Relaxed structures from a DFT study of interstitial H near the interface of SiO2 on Si(001) (model 2)

They can include metastable forms and reference structures, such as a clean host or a free molecule. Learned potentials proposed many of the starting structures, and made any amorphous part.

A periodic cell (H13O168Si334, charge -1), relaxed in HSE06:
515
Lattice="12.1738 12.1738 0 -12.1738 12.1738 0 0.0833 -0.0539 29.9199" pbc="T T T"
H -0.083 8.159 0.074
H -0.074 20.335 0.075
Si -3.129 6.942 0.239
Si -3.125 19.116 0.227
Si -5.143 10.743 0.552
Si 7.031 10.744 0.557
Si 4.1 5.248 0.683
O -4.342 7.924 0.696
O 7.836 7.923 0.689
Si 4.101 17.423 0.691
Si -11.242 12.58 0.839
Si 0.928 12.576 0.836
O -3.575 17.742 0.947
O -3.583 5.569 0.959
Si -2.125 3.009 1.115
O 3.87 6.795 1.086
Si -1.034 7.748 1.119
Si -2.127 15.181 1.113
O 3.879 18.971 1.093
Si -1.031 19.923 1.113
Si 0.007 4.099 1.246
O -10.133 11.427 1.172
O 2.04 11.425 1.17
H -8.651 13.4 1.167
H 3.527 13.397 1.157
Si -7.264 13.927 1.248
Si 4.913 13.926 1.243
Si 0.006 16.271 1.243
Si -1.265 11.635 1.287
Si 10.91 11.641 1.287
O 2.977 9.097 1.906
O 2.979 21.273 1.908
Si -4.869 8.845 1.964
Si 7.309 8.841 1.96
Si -6.024 12.221 2.228
Si 6.149 12.221 2.23
Si 1.125 2.337 2.312
Si -3.446 4.589 2.262
Si 1.123 14.508 2.308
Si -3.445 16.766 2.255
Si 3.534 7.651 2.433
Si -7.437 15.933 2.382
Si 4.736 15.927 2.385
Si 3.536 19.828 2.438
Si -0.135 6.068 2.49
Si -1.188 9.649 2.491
Si -9.665 10.563 2.476
Si 2.508 10.561 2.474
Si -2.258 13.32 2.499
Si 9.916 13.323 2.5
Si -0.135 18.242 2.486
Si -1.187 21.824 2.486
Si -6.593 8.009 3.529
Si 5.581 8.006 3.521
Si -3.152 9.192 3.64
Si 9.023 9.192 3.636
Si -7.822 11.498 3.626
Si 4.35 11.494 3.625
Si -5.441 16.449 3.552
Si 6.73 16.445 3.555
Si 2.952 3.008 3.688
Si 1.786 6.678 3.719
Si -4.248 12.835 3.652
Si 7.925 12.836 3.651
Si 2.949 15.176 3.686
Si 1.784 18.852 3.718
Si -1.911 5.461 3.845
Si 0.63 10.22 3.845
Si -1.911 17.636 3.841
Si 0.629 22.397 3.843
Si -0.534 1.819 3.887
Si -0.534 13.987 3.886
Si -6.052 6.128 4.908
Si 6.123 6.13 4.908
Si -7.244 9.721 5.032
Si 4.931 9.716 5.028
Si -3.691 10.997 5.034
Si 8.482 10.997 5.029
Si -8.501 13.342 4.981
Si 3.671 13.337 4.98
Si -4.872 14.653 5.001
Si 7.301 14.651 5.004
Si 2.384 4.839 5.06
Si -2.547 7.355 5.06
Si 0.037 12.106 5.139
Si 2.381 17.009 5.055
Si -2.547 19.53 5.057
Si 0.037 24.284 5.135
Si -1.209 3.658 5.173
Si 1.213 8.428 5.183
Si -1.211 15.829 5.168
Si 1.212 20.605 5.181
Si 4.283 5.483 6.315
Si 4.279 17.652 6.311
Si -4.33 6.707 6.416
Si -0.684 7.89 6.444
Si -9.081 9.101 6.411
Si 3.096 9.094 6.41
Si -5.481 10.367 6.418
Si 6.695 10.362 6.412
Si -1.848 11.541 6.416
Si 10.325 11.547 6.409
Si -10.291 12.748 6.417
Si 1.886 12.737 6.419
Si -6.693 14.009 6.357
Si 5.477 14.003 6.355
Si -3.07 15.21 6.435
Si 9.104 15.211 6.435
Si -4.328 18.883 6.417
Si -0.686 20.067 6.44
Si 0.61 4.277 6.496
Si 0.608 16.445 6.491
Si -6.089 12.195 7.747
Si 6.085 12.187 7.741
Si -7.299 15.838 7.72
Si 4.869 15.831 7.716
Si 3.668 19.448 7.742
Si 1.244 2.406 7.776
Si -3.682 4.877 7.77
Si -0.039 6.095 7.827
Si 3.673 7.274 7.751
Si -4.908 8.536 7.773
Si 7.27 8.538 7.778
Si -1.247 9.73 7.79
Si -9.709 10.932 7.77
Si 2.472 10.92 7.773
Si -2.447 13.37 7.769
Si 9.733 13.373 7.768
Si 1.24 14.569 7.77
Si -3.684 17.05 7.769
Si -0.044 18.266 7.816
Si -1.251 21.912 7.782
Si -0.597 1.792 9.123
Si 3.061 3.051 9.117
Si 1.826 6.724 9.127
Si -6.726 7.922 9.128
Si 5.456 7.921 9.137
Si -3.08 9.122 9.129
Si 9.098 9.133 9.132
Si 0.614 10.335 9.115
Si -7.907 11.594 9.113
Si 4.281 11.567 9.116
Si -4.263 12.764 9.12
Si 7.912 12.762 9.107
Si -0.598 13.949 9.119
Si 3.055 15.205 9.113
Si -5.496 16.429 9.13
Si 6.674 16.423 9.12
Si 1.819 18.896 9.112
Si 0.602 22.525 9.109
Si -1.865 5.468 9.159
Si -1.865 17.64 9.154
Si 2.426 17.05 10.437
Si -1.235 3.612 10.468
Si 2.439 4.886 10.458
Si -6.087 6.1 10.463
Si 6.091 6.104 10.479
Si -2.463 7.322 10.491
Si 1.22 8.546 10.51
Si -7.337 9.773 10.462
Si 4.863 9.76 10.491
Si -3.656 10.95 10.493
Si 8.526 10.964 10.496
Si 0.009 12.13 10.512
Si 12.19 12.151 10.514
Si -8.522 13.395 10.497
Si 3.651 13.365 10.486
Si -4.902 14.569 10.471
Si 7.279 14.564 10.456
Si -1.241 15.774 10.454
Si -2.459 19.498 10.485
Si 1.2 20.721 10.485
Si 0.597 4.28 11.786
Si 4.268 5.497 11.822
Si -4.28 6.715 11.842
Si -0.639 7.945 11.843
Si -9.166 9.213 11.834
Si -5.52 10.391 11.803
Si 6.692 10.376 11.834
Si 5.471 13.953 11.844
Si -3.064 15.132 11.805
Si 9.101 15.147 11.801
Si 0.59 16.427 11.77
Si 4.255 17.657 11.789
Si -4.268 18.907 11.849
Si -0.644 20.124 11.843
Si 3.043 9.187 11.87
Si -1.813 11.49 11.88
Si 10.362 11.535 11.879
Si 1.849 12.722 11.877
Si -10.33 12.77 11.886
Si -6.711 13.984 11.876
Si 1.236 2.479 13.148
Si -3.666 4.821 13.096
Si -0.065 6.093 13.127
Si -4.888 8.612 13.146
Si 1.235 14.613 13.112
Si 4.875 15.818 13.131
Si -3.68 16.993 13.08
Si -0.078 18.244 13.108
Si 3.632 19.523 13.078
Si 3.679 7.342 13.153
Si 7.352 8.611 13.205
Si -2.474 13.306 13.199
Si 9.721 13.352 13.217
Si -7.29 15.852 13.188
Si -1.209 9.705 13.338
Si -9.752 10.962 13.338
Si -6.163 12.135 13.253
Si 6.031 12.13 13.257
Si -1.193 21.916 13.309
Si 2.418 10.925 13.363
Si 1.771 18.923 14.339
Si 1.786 6.79 14.399
Si -6.731 7.979 14.429
Si -0.579 13.964 14.423
Si -0.589 1.888 14.484
Si 3.057 3.09 14.519
Si -1.898 5.481 14.488
Si 5.526 7.97 14.498
Si 3.064 15.21 14.465
Si -5.431 16.442 14.522
Si 6.706 16.414 14.469
Si -1.912 17.584 14.453
Si -3.137 9.197 14.625
Si -4.323 12.701 14.578
Si 7.877 12.703 14.578
Si 9.14 9.178 14.681
Si 4.27 11.497 14.746
Si 0.607 10.294 14.806
Si -7.92 11.51 14.751
Si 0.591 22.558 14.754
H -0.482 6.399 15.639
Si 2.495 17.154 15.64
Si 2.481 5.029 15.72
Si -5.98 6.178 15.69
Si -3.02 7.131 15.741
Si -4.782 14.611 15.845
Si 7.402 14.623 15.827
Si -1.213 15.752 15.768
Si -5.811 18.385 15.791
Si -2.771 19.292 15.836
Si -1.171 3.704 15.853
Si -8.528 13.482 15.946
Si 3.667 13.469 15.933
Si 1.148 20.541 15.928
Si -0.018 0.202 16
Si -0.009 12.309 15.97
Si 1.246 8.343 16.095
Si -7.309 9.558 16.094
Si 4.919 9.583 16.118
Si -3.714 10.986 16.112
Si 8.52 11.006 16.134
O -4.511 6.673 16.314
O -4.297 18.84 16.41
Si 0.591 16.66 16.93
Si 4.241 6.049 16.993
O -2.046 7.334 17.017
Si 4.155 18.212 16.961
Si 0.548 4.768 17.081
Si -0.687 19.474 17.081
Si -0.405 6.973 17.166
Si -2.055 12.392 17.179
Si 10.115 12.48 17.226
Si -6.622 14.148 17.182
Si 5.569 14.171 17.167
Si -2.815 14.709 17.163
Si 9.353 14.808 17.165
Si 3.19 20.406 17.247
Si 3.304 8.252 17.311
Si 1.794 13.111 17.312
Si -10.414 13.22 17.328
Si -5.405 9.939 17.535
Si 6.804 9.984 17.521
O -0.069 18.037 17.559
O 5.344 15.543 18.012
O -6.866 15.496 18.053
H 2.178 11.999 18.216
O -6.172 13.003 18.237
O 5.982 13.04 18.249
H -10.065 12.136 18.278
Si 1.431 3.162 18.49
Si 1.497 15.203 18.486
O -0.812 20.294 18.468
O -3.085 3.363 18.638
O -3.008 15.433 18.645
Si 4.303 16.609 18.637
Si 4.292 4.425 18.66
O -1.572 9.885 18.715
O -0.493 7.421 18.793
O 3.096 8.5 18.934
O 2.975 20.686 18.858
O 2.897 3.679 19.009
Si -6.201 11.583 18.994
Si 6.049 11.619 18.998
O 2.937 15.804 18.982
O 9.944 10.184 19.174
Si -1.516 11.424 19.218
Si 7.335 8.409 19.325
Si -4.717 8.411 19.366
Si -1.6 8.417 19.414
Si 10.507 11.684 19.384
O -3.286 20.039 19.405
O -5.755 7.145 19.518
O 6.332 7.125 19.472
O -3.159 7.938 19.458
Si -1.881 20.836 19.522
O 4.583 11.33 19.629
O -7.7 11.367 19.583
O 0.524 2.963 19.82
O -0.038 11.776 19.82
O 0.58 15.141 19.818
O -0.103 23.895 19.85
O 4.937 17.168 20.014
O 4.934 4.941 20.051
O 7.097 11.718 20.231
Si -3.182 15.215 20.241
Si 8.906 15.394 20.24
O -5.223 11.631 20.284
O -2.58 11.697 20.416
Si 3.042 8.295 20.539
H 7.108 9.222 20.541
O -4.078 13.911 20.504
O 7.902 14.172 20.548
Si 2.965 20.494 20.465
Si 5.475 6.345 20.622
H -4.965 9.235 20.567
O 9.665 12.27 20.638
Si 5.465 18.572 20.608
O -9.851 12.221 20.82
O 2.395 12.159 20.808
O -1.841 2.91 20.919
O -1.031 8.703 20.912
Si -3.957 12.362 20.948
O -1.756 14.925 20.924
O 4.159 19.489 20.925
O -1.129 20.822 20.939
O -3.912 4.509 20.987
O 4.199 7.258 21.027
O 1.577 7.844 21.038
Si 3.721 11.24 20.984
Si -8.54 11.272 20.954
Si 8.139 12.65 21.023
O -3.865 16.486 20.981
O 1.497 20.014 20.95
Si -0.265 2.782 21.199
O -8.965 9.738 21.18
Si -11.428 12.135 21.176
Si 0.816 12.102 21.159
Si -0.18 14.909 21.206
O 3.326 9.709 21.253
Si 0.112 7.908 21.724
Si 0.07 20.064 21.712
O 0.164 1.337 21.778
O -0.434 6.393 21.835
O 0.305 13.492 21.797
O -0.449 18.543 21.831
O -5.848 5.996 21.931
O -5.743 18.108 21.872
O -7.637 11.698 22.216
O 4.61 11.715 22.239
O 0.103 3.863 22.323
O 0.644 10.967 22.267
O 0.13 16.025 22.312
Si -4.776 16.866 22.273
Si 7.355 16.969 22.308
O 0.629 23.178 22.296
H -4.008 12.222 22.404
H 7.956 12.486 22.467
O -5.585 15.532 22.724
O 6.589 15.605 22.756
Si -0.163 5.302 22.973
Si -0.155 17.455 22.971
O 0.158 8.63 23.189
O 0.156 20.808 23.158
Si 0.067 10.205 23.547
O -3.917 5.216 23.594
O -3.892 17.307 23.563
Si 0.059 22.378 23.553
O 1.157 17.953 23.745
O 1.157 5.775 23.752
O -1.445 10.734 23.802
O 10.716 10.715 23.807
Si -7.566 12.154 23.756
Si 4.634 12.179 23.777
O -7.193 13.716 23.759
O 4.995 13.744 23.76
O -1.358 5.324 24.046
O -1.346 17.461 24.046
Si -6.05 14.789 24.083
Si 6.128 14.824 24.096
O -9.008 11.896 24.438
O 3.181 11.913 24.433
Si -2.743 4.797 24.632
O -6.443 11.364 24.591
O 5.739 11.396 24.642
Si -2.732 16.931 24.63
O -2.602 3.186 24.758
O 0.986 10.519 24.85
O -3.952 10.611 24.793
O 8.222 10.623 24.802
O -4.821 14.023 24.824
O 7.353 14.049 24.832
O -2.584 15.324 24.78
O 0.977 22.663 24.862
O 3.243 5.196 25.032
O 5.606 6.349 24.952
O -5.841 8.86 24.975
O 6.333 8.873 24.975
Si -2.433 11.073 25.033
Si 9.739 11.09 25.037
O 3.234 17.386 25.043
O 5.604 18.52 24.973
O -6.675 15.907 25.055
O 5.485 15.911 25.09
Si 1.661 5.39 25.215
O -2.506 12.687 25.244
O 9.671 12.709 25.219
Si 1.653 17.575 25.217
Si -5.439 10.376 25.351
Si 6.74 10.383 25.37
Si 8.854 14.092 25.448
Si 4.757 5.082 25.489
Si -9.786 10.972 25.497
Si 2.397 10.988 25.491
Si -3.328 14.066 25.459
Si 4.744 17.262 25.512
O 0.985 3.97 25.645
O 0.975 16.155 25.647
Si -6.133 7.588 25.903
Si 6.04 7.589 25.889
O -8.873 9.701 25.905
O 3.304 9.714 25.902
O -2.987 5.46 26.094
O -2.993 17.622 26.076
O 1.296 6.606 26.226
O -1.853 10.165 26.235
O 1.279 18.794 26.219
O -1.851 22.37 26.248
O -9.271 14.607 26.614
O 2.904 14.622 26.587
O -4.814 19.396 26.743
Si 1.374 2.906 26.806
O -4.814 7.23 26.76
Si 1.374 15.084 26.8
O 0.445 1.555 26.856
O -7.331 7.899 26.939
O 4.841 7.897 26.924
O -10.037 11.754 26.885
O 2.144 11.768 26.88
O 0.445 13.735 26.853
O -5.518 10.549 26.979
O 6.674 10.536 26.999
O -3.417 14.369 27.041
O 8.787 14.382 27.033
O 4.758 5.139 27.104
O 4.739 17.321 27.128
H -8.554 14.83 27.212
H 3.618 14.818 27.198
Si -3.907 6.013 27.303
Si -8.449 8.99 27.302
Si 3.728 8.993 27.294
Si -3.904 18.183 27.29
O -0.147 8.498 27.514
O -0.155 20.679 27.517
Si 1.097 7.426 27.607
Si -1.039 9.868 27.585
Si 1.088 19.604 27.608
Si -1.042 22.052 27.595
Si -11.268 12.4 27.695
Si 0.903 12.401 27.685
O -4.864 16.969 27.789
O 7.301 16.971 27.789
O 2.428 8.293 27.945
O -0.161 11.202 27.86
O -0.159 23.378 27.886
O 2.423 20.464 27.951
O -6.749 15.081 28.107
O 5.417 15.081 28.106
O 1.134 3.695 28.179
O 1.15 15.866 28.179
Si -6.401 16.67 28.164
Si 5.765 16.67 28.172
O -7.751 10.038 28.333
O 4.428 10.034 28.331
O -6.689 12.456 28.291
O 5.49 12.453 28.291
Si -6.344 10.861 28.366
Si 5.835 10.858 28.375
O -2.88 12.323 28.535
O 9.293 12.328 28.532
O -3.038 18.757 28.538
O -3.041 6.58 28.552
Si -3.308 13.882 28.56
Si 8.874 13.89 28.552
O 0.908 18.453 28.749
O 0.917 6.283 28.756
O -2.16 9.787 28.775
O -2.167 21.964 28.78
Si -6.324 13.834 29.064
Si 5.853 13.834 29.059
O -10.895 12.904 29.19
O 1.27 12.897 29.185
Si 1.297 4.793 29.328
O -4.731 13.967 29.312
O 7.446 13.978 29.294
Si 1.297 16.967 29.327
O -2.32 2.654 29.427
O -2.325 14.825 29.425
Si -2.774 11.084 29.608
Si 9.397 11.092 29.61
O -6.704 17.299 29.61
O 5.472 17.291 29.623
O 2.862 4.728 29.791
O 2.859 16.913 29.799
